First-principles data

Crystal; Symmetry; measured; Method; E_f [eV/atom]
B4 N4 V1; P63/mmc, No. 194; -; r2SCAN; -0.81
MnF3; Cmcm; MnF3 (C2/c): formation enthalpy = -1071.1 kJ/mol (298 K); r2SCAN+U; -2.69